Calculated properties

Formula  Space group  Case  Method  Remark  a_iso(⁹¹Zr) [MHz]
monoclinic ZrO2  P21/c  Au on Zr's site, charge -2, spin 1/2, about C1 symmetry, nucleus: Zr with 7 O at 2.07 to 2.30 Å, 3.05 Å from the atom with the most spin  r2SCAN on HSE06 geometries  hardly checked against measurements for such a metal; the isotropic part is numerically unsure by about 3 MHz; the isotropic part lacks core polarization; in a test radical the isotropic part was over 25% off the all-electron value  3.68
HfZrO4  Pc  Ga on Hf's site next to a vacancy of O, polar orthorhombic phase, Hf and Zr in alternate (001) planes, charge -2, spin 1/2, on the O site with 2 Hf and 1 Zr at a mean 2.11 Å, about C1 symmetry, nucleus: Zr with 7 O at 2.05 to 2.30 Å, with the most spin  DD-PBE0 on HSE06 geometries  hardly checked against measurements for such a metal; much of the isotropic part may be the PAW potential's error; the isotropic part is numerically unsure by about 3 MHz; the orbital term is left out, and may be large; the isotropic part lacks core polarization  36.9